Simulation summary

Within HSE06 hybrid DFT, the neutral Sc(Ir) defect in Sc-Ir-Ni-Sn compound Sc3Ir2NiSn3 (space group P31m, no. 157) (simulation box of 27 atoms) is found to have a DOS near E_F (about ±0.4 eV) of 0.260 states/eV per atom.

Within r2SCAN meta-GGA, the neutral V(Se) defect (site 2 of 2) in Sc6SiAs2Se3 (space group C2/m, no. 12) (simulation box of 36 atoms) is found to have a DOS near E_F (about ±0.4 eV) of 0.350 states/eV per atom.

Within MS-PBEl, the Ga(Sn) defect in Ta-V-Sn compound Ta2V3Sn (space group P63/mmc, no. 194) (25% Ga doping) is found to have a DOS near E_F (about ±0.4 eV) of 1.107 states/eV per atom.

The neutral V(Al) defect (next to 6 Al, 3 Cu and 3 Nb) in Nb-Mo-Cu-Al compound NbMoCu2Al8 (space group P312, no. 149) (simulation box of 36 atoms) was studied in v2-sregTM, where its DOS near E_F (about ±0.4 eV) equals 0.506 states/eV per atom.

Within SG4, the yttrium tin silicide YSnSi (space group Fdd2, no. 43) is found to have a DOS near E_F (about ±0.4 eV) of 0.406 states/eV per atom.

the Ca-Pd compound Ca2Pd (space group P31m, no. 157) was studied in r2SCAN-L, where its DOS near E_F (about ±0.4 eV) equals 0.495 states/eV per atom.

The neutral V(Se) defect (site 1 of 4) in tantalum niobium molybdenum selenide Ta2NbMoSe8 (space group P-6m2, no. 187) (simulation box of 36 atoms) was studied in r2SCAN+rVV10, where its DOS near E_F (about ±0.4 eV) equals 0.596 states/eV per atom.

Within vdW-DF3-opt1, TiNbCN (space group P-6m2, no. 187) is found to have a DOS near E_F (about ±0.4 eV) of 0.487 states/eV per atom.

Within GGA-PBEsol, Ir3Co4Ag (space group P2/m) is found to have a DOS near E_F (about ±0.4 eV) of 1.241 states/eV per atom, a near-E_F spin polarization of -31.46 % and a maximum spin magnetic moment on a single atom of 1.842 Bohr magnetons.

Within r2SCAN meta-GGA, the Zn(Co) defect in platinum cobalt oxide PtCoO2 (space group R-3m, no. 166) (1 in every 7 substituted) is found to have a DOS near E_F (about ±0.4 eV) of 0.260 states/eV per atom.

The Hf(V) defect (6-fold site) in Nb-V compound NbV2 (space group P63/mmc, no. 194) (1 in every 24 substituted) was studied in r2SCAN meta-GGA, where its DOS near E_F (about ±0.4 eV) equals 1.030 states/eV per atom.

The Mn(Cr) defect in francium chromium nitride FrCrN2 (space group Fd-3m, no. 227) (1 in every 8 substituted) was studied in r2SCAN+rVV10, where its DOS near E_F (about ±0.4 eV) equals 0.392 states/eV per atom.

Co4Hf2SiGe3 (space group Amm2) was studied in N12, where its DOS near E_F (about ±0.4 eV) equals 0.637 states/eV per atom and its formation energy referenced to the I4/mmm phases of Co2HfSi2 and Co2HfGe2 equals 0.582 meV per atom.

Within DFT-LDA, a neutral O interstitial in Ti6TaAlC4 (space group P-6m2) (48-atom cell) is found to have a DOS near E_F (about ±0.4 eV) of 0.442 states/eV per atom.

The P(Te) defect (site 1 of 2) in Sc4AsTe3 (space group I4/mmm, no. 139) (1 in every 12 substituted) was studied in r2SCAN+SOC, where its DOS near E_F (about ±0.4 eV) equals 0.565 states/eV per atom.

Within r2SCAN meta-GGA, the neutral V(Ir) defect in ordered Hf0.5Zr0.5Ir2Zn (space group P4/mmm, no. 123) (simulation box of 32 atoms) is found to have a DOS near E_F (about ±0.4 eV) of 0.247 states/eV per atom.